non-crystalline Ga₂O₃, Ga atom (bonded to 5 O; 3.66 Å from the defect) at an O vacancy holding one H (charge +1; as H on metal; the missing O was bonded to 3 Ga; nearest metals Ga at 2.0 Å, Ga at 2.0 Å, Ga at 2.2 Å, Ga at 3.1 Å and Ga at 3.3 Å); LAK on r2SCAN geometries (remark: such values missed their lab check; a learned potential made the glass; the sign means little, as η is near 1); ⁷¹Ga NMR quadrupolar coupling parameter C_Q 18.8 MHz
amorphous Si₃₀B₈O₇₂ (borosilicate glass, 4 B : 15 Si), reaction B-O + HCl → B-Cl + H-O of one molecule with one B-O bond, at one 1.36 Å bond chosen for a low-energy saddle point, where the B under attack has 3 O neighbours and the leaving O has 1 B and 1 Si, its other bond lying at 138° to this one; r2SCAN on r2SCAN+rVV10 geometries (remark: barely checked against measurements; the glass is a bond-switching model; probably about 0.2 eV too low, to judge by coupled cluster on molecules; the attacked bond doesn't fully break); reaction barrier measured from the free molecule and the empty glass 0.75 eV; transition-state energy above the molecule's lowest state beside the bond 0.95 eV
the gas-phase protolysis MoI4 + HCOOH → Mo(HCOO)I3 + HI; transition-state theory with Eckart tunneling on PBE0-D3(BJ)//ωB97X-D3(BJ) (remark: the same calculation in ωB97M-V missed its lab check on rates); log₁₀ of the second-order rate constant (cm³ molecule⁻¹ s⁻¹) in the infinite-pressure limit at 100 °C -19.4; log₁₀ of the second-order rate constant (cm³ molecule⁻¹ s⁻¹) in the infinite-pressure limit at 200 °C -18.2; log₁₀ of the second-order rate constant (cm³ molecule⁻¹ s⁻¹) in the infinite-pressure limit at 300 °C -17.4; log₁₀ of the second-order rate constant (cm³ molecule⁻¹ s⁻¹) in the infinite-pressure limit at 400 °C -16.8
reaction Ru(cymene)(tmm)* → Ru(cyclo[C(C(CH3)2)CHCHC(CH3)CHCH])(tmm)* + H* on Ru(0001) precovered with 10.1 H per nm², 1.59 nm² cell, cymene: p-cymene, tmm: trimethylenemethane; RPBE//rev-vdW-DF2 (remark: the search may have missed a lower arrangement of the layer; any barrier to entering the layer is left out); Ea,app (from the gas-phase reactant) 1.91 eV
Q³ α-cristobalite SiO₂(101) surface (4.9 SiOH nm⁻²), band of the wag of CH2 bonded to two C (mixed with the twist of CH2 bonded to C and N; rock of CH2 bonded to C and N; the lower in wavenumber of 2 such; one mode per cell) at the reacting site after the step O-H* + SiMe3(NC4H8) → O-SiMe2(NC4H8)* + CH4, slab model with a cell area of 1.6 nm²; r2SCAN+rVV10 (remark: not checked against measurements; the product may have lower forms); infrared intensity per cell for polarization perpendicular to the surface 5.9 km/mol
GaN, Ca–Cd defect pair (Ca_Ga–Cd_Ga), lowest formation energy configuration for each q; HSEsol (remark: the spin is unsure; not checked against measurements); relaxation volume in charge state +1 with the Fermi level at the valence band maximum 19.1 Å^3; relaxation volume for q = +1, EF at the CBM 25.0 Å^3; gradient of formation energy against tensile biaxial strain, (001) plane, charge +1, p-type limit (EF at VBM) -444 meV/%; dE_f/dε for uniaxial stress ∥ [100] (ε > 0 in tension, q = +1, EF = E_VBM, min. over orientations) -172 meV/%; upper limit over orientations of the formation energy vs. tensile strain slope, uniaxial stress along [100], charge +1, Fermi energy at the valence band edge -109 meV/%
Si(110) slab with H atoms on the remaining surface sites, band of the antisymmetric Si-H stretch of SiH3 bonded to Si (one mode per cell) at the reacting site after the step Si2H6(g) → Si2H5* + H* (at two bonded surface atoms (bare Si and bare Ge)), slab model with a cell area of 1.3 nm²; rev-vdW-DF2 (remark: the product may have lower forms); bond length averaged over the stretching bonds 1.495 angstrom
second transition state in the aqueous cleavage of the Si-N bond of SiCl(OH)2-NHSiH3 (a cluster model of nitride with leftover Cl) by HO2⁻ (keeping its O-O bond), 3 further explicit waters, etchant at 1 mol/L, associative path; at this point: H transfer; ωB97M-V/SMD//B3LYP-D4; Si-N Wiberg bond order (bond to the leaving group) 0.58; IAO partial charge of the central Si 1.74 e; IAO charge on the leaving N -1.03 e